Computed values

## interstitial Co in amorphous Si3N4, charge state 0, ground-state site in each structural model, averaged over models
r2SCAN results
remark: a learned potential made the glass; the guest binds to a flaw of the glass in some cells
q_Bader(Co): 0.48 e
net spin moment: 2 μB

## zinc-blende Si0.5Ge0.5, Ge-site vacancy, an ordered alloy, charge -3, spin 1/2, about C2v symmetry, nucleus: Ge with 4 Si at 2.41 to 2.46 Å, 4.35 Å from the atom with the most spin, mean of 4 alike
r²SCAN on HSE06 geometries results
remark: a lower, rearranged state exists; the state is in doubt; the isotropic part lacks core polarization
isotropic hyperfine coupling A_iso of the ⁷³Ge nucleus: -7.08 MHz
⁷³Ge axial hyperfine parameter b (defined by A∥ = a + 2b): -0.87 MHz

## amorphous SiO2 surface with an OH density of 4.1 nm⁻², reaction [C2H3O2]* + Ru(dmbd)(CO)3 → [C2H3O2]Ru(dmbd)(CO)2* + CO (Ru(dmbd)(CO)3 = tricarbonyl(2,3-dimethylbutadiene)ruthenium) at a full inhibitor layer of acetic acid (bound by AcOH + OH* → C2H3O2* + H2O; 3.4 per nm²), less one molecule per cell,, lateral cell area 1.45 nm², under 10 Pa of gas
transition-state theory on optB88-vdW//r²SCAN+rVV10 results
remark: not checked against measurements; an unconfirmed saddle; one patch of a glass that a learned potential made; the slab has a lower form; with estimated vibrations
log10 of the site-normalized net reaction rate in s⁻¹ at 150 °C, with competing channels neglected: -10.7
log10 of the site-normalized net reaction rate in s⁻¹ at 250 °C, with competing channels neglected: -8.7
log10 of the site-normalized net reaction rate in s⁻¹ at 350 °C, with competing channels neglected: -7.4

## Ru(0001) surface with a 1/4 ML p(2×2) oxygen adlayer in hcp hollow sites, N atom (bonded to 2 C and Si) of intact adsorbed SiMe3(NMe2), surface coverage 0.99 nm⁻²
RPBE ΔSCF on r²SCAN+rVV10 geometries results
remark: not checked against measurements
N 1s binding energy plus the adsorbate-free surface's work function, minus the 1s binding energy of N bonded to 2 C and one Si in gas-phase Me3SiNMe2: -0.26 eV

## P at the coincidence-site-lattice interface Cu(111)/bcc Ta(110), replacing one Cu atom 1.1 Å from the interface, one solute per 0.78 nm², 14:10 commensurate surface cells, twist angle 10.2°, in-plane strains of 3.1% and -2.7% in Ta
r2SCAN results
remark: not checked against measurements; an idealized interface, with no sites tried inside the Ta
E_seg vs. substitutional solute in bulk Cu (E_seg < 0: segregation favored): -0.74 eV

## c-boron nitride, H–H defect pair (H_i–H_i), most stable geometry for each charge state
r2SCAN results
remark: the pair may not be bound; not checked against measurements
(2+/0) transition level above the valence band: 1.36 eV
rate of change with pressure of E_T − E_V for the (+2/0) level: -2 meV/GPa
pressure coefficient of E_C − ε(+2/0): 6 meV/GPa

## the gas-phase dissociative ionization e⁻ + SiMeEt → SiEt + CH3⁺ + 2 e⁻
ωB97M-V//ωB97X-D3(BJ) results
remark: not checked against measurements
minimum energy thermochemically required for the reaction at 0 K: 12.97 eV

## Sb adatom on a free-standing 1H-WS2 monolayer with a nearest-neighbour S divacancy in the top layer
rev-vdW-DF2 on r²SCAN+rVV10 geometries results
remark: the same calculation in r2SCAN+rVV10 missed its lab check
E_ads at the most favorable site, referenced to the isolated atom, positive for binding: 3.23 eV
ΔE_TS for atom permeation, referenced to the gas-phase atom: 3.69 eV
energy at the most stable site relative to an adatom on the pristine sheet: -2.94 eV
transition-state energy of through-layer migration, adatom on the pristine layer as reference: 3.97 eV